Calculated properties

Crystal	Space group	Case	Theory	Remark	Result
diamond-cubic Ge	Fd-3m	B on Ge's site next to S on Ge's site, at the measured lattice, charge +1, C3v symmetry, atom: the defect's B, with 3 Ge as neighbours	r²SCAN	-	single-atom (Einstein) wavenumber (stiffest axis, with all other atoms held) 590 cm-1; single-atom (Einstein) wavenumber (middle axis, with all other atoms held) 589 cm-1; single-atom (Einstein) wavenumber (softest axis, with all other atoms held) 308 cm-1
amorphous In-Zn oxide (In:Zn = 1:1)	-	In atom (with a share of the trapped electrons; neighbours O at 2.10, 2.16, 2.24 and 2.61 Å; H at 2.42 Å; nearest metal Zn at 2.63 Å; 1.6 Å from the defect) at an O vacancy with one H 2.0 Å away (charge -1; as H on metal; the missing O was bonded to 1 In and 3 Zn; the metals nearest to the vacant site are In at 1.6 Å, Zn at 1.9 Å, Zn at 2.1 Å, Zn at 2.6 Å and Zn at 3.3 Å)	HSE06 ΔSCF on r2SCAN geometries	not checked against measurements; a learned potential made the glass; it may ionize in a larger cell; metals trap two of the electrons, and in HSE06 such forms are almost never as stable as charge +1; without the cell's charged background, about 0.2 eV higher per unit of positive charge	core-level In 3d binding-energy shift (relative to its element's mean in the defect-free film) -0.67 eV
the reaction MoH2Cp2* → MoH2(Cp)* + (Cp)* on Mo(321) precovered with 1.8 (Cp) per nm²	-	1.67 nm² cell	optB88-vdW//rev-vdW-DF2	the same calculation in rev-vdW-DF2 missed its lab check on clean surfaces' barriers; the barrier may be far too high, as the path may not begin at the reactant's lowest pose	energy of the transition state less that on the clean surface, both relative to the gas 1.65 eV
monoclinic ZrO2	P21/c	Tc on Zr's site, charge -1, spin 1, about C1 symmetry, nucleus: Zr with 7 O at 2.05 to 2.27 Å, 3.18 Å from the atom with the most spin	r2SCAN on HSE06 geometries	hardly checked against measurements for such a metal; the isotropic part is numerically unsure by about 3 MHz; the isotropic part lacks core polarization; in a test radical the isotropic part was over 25% off the all-electron value	isotropic ⁹¹Zr hyperfine coupling a -6.51 MHz
monoclinic HfO₂	-	complex formed by In substituting for Hf and Y substituting for Hf (In_Hf–Y_Hf), charge -1, spin 1/2, about C1 symmetry, nucleus: O with 2 Hf at 2.14 to 2.18 Å, 1 In at 2.19 Å and 1 Y at 2.32 Å, 2.47 Å from the atom with the most spin	HSE06	this charge is never the stable one; the sign means little, as η is near 1	quadrupole coupling eQVzz/h of ¹⁷O -1.81 MHz; field-gradient asymmetry η 0.92
complexation of [Ce(H₂O)₈]³⁺ by C₁₀H₁₂N₂O₈⁴⁻ in aqueous solution, forming [Ce(C₁₀H₁₂N₂O₈)(H₂O)₂]⁻ and releasing 6 H₂O	-	ligand, in any protonation state: ethylenediaminetetraacetate	r2SCAN-D4/SMD//B3LYP-D4 with 12 explicit outer waters	the same calculation in ωB97M-V/SMD missed its lab check; the method's mean absolute error on like measurements is 2.9 log units; Ce's f orbital was held fixed, which can move it by several kJ/mol	log10 of the binding constant at 25 °C 30.8
amorphous 5:1:6 indium-gallium-zinc oxide	-	O atom (of a hydroxyl; neighbours In at 2.18 Å (which has 5 O), In at 2.26 Å (6 O), In at 2.26 Å (6 O); H at 1.032 Å; 1.03 Å from the defect) at interstitial H (charge +1; as a hydroxyl; nearest metals In at 2.4 Å, Zn at 2.5 Å, In at 2.6 Å, In at 2.7 Å and In at 3.0 Å)	r²SCAN	not checked against measurements; a learned potential made the glass; without the cell's charged background, about 0.2 eV higher per unit of positive charge; with the core hole its sign may differ	initial-state O 1s binding-energy shift (relative to its element's mean in the defect-free film) 0.24 eV; initial-state O 1s binding-energy shift (relative to the same atom without the defect) 0.90 eV
the gas-phase dissociative ionization e⁻ + InMe2(NC4H8) → InMe2 + NC4H8⁺ (rearranged) + 2 e⁻	-	ligand: pyrrolidino	CCSD(T)//ωB97X-D3(BJ)	not checked against measurements	thermochemical threshold energy at 0 K 8.00 eV
Si	-	complex formed by substitutional Se and F at an interstitial site (Se_Si–Fᵢ), charge 0, spin 1/2, about Cs symmetry, nucleus: Si with 3 Si at 2.34 to 2.35 Å and 1 Se at 2.42 Å, with the most spin, mean of 2 alike	r2SCAN on HSE06 geometries	probably depends on the cell's size; sensitive to the k-mesh; the isotropic part lacks core polarization	isotropic ²⁹Si hyperfine coupling a -11.1 MHz; axial ²⁹Si hyperfine coupling b (A∥ = a + 2b) -6.94 MHz
the gas-phase protolysis Hf(OH)2Cl2 + H2O → Hf(OH)3Cl + HCl	-	-	ωB97X-D3(BJ)	-	reaction entropy at 298 K and 1 bar 5.2 J/(mol K); zero-point contribution to the reaction enthalpy -9.6 kJ/mol
corundum (Al₂O₃)	-	complex formed by F substituting for O and Hf substituting for Al (F_O–Hf_Al), charge +1, spin 1/2, about C1 symmetry, nucleus: Al with 6 O at 1.81 to 1.99 Å, 3.55 Å from the atom with the most spin	PBEsol on HSE06 geometries	-	quadrupole coupling eQVzz/h of ²⁷Al -4.43 MHz; net spin on the atom (in its Voronoi cell) 0.006 electrons
Dy2O3	Ia-3	substitutional Pd on the Dy site, at the 8a Wyckoff position with 6 O nearest neighbours, average distance 2.28 Å	HSE06	-	emission width at 300 K (electron capture at charge 0) 0.77 eV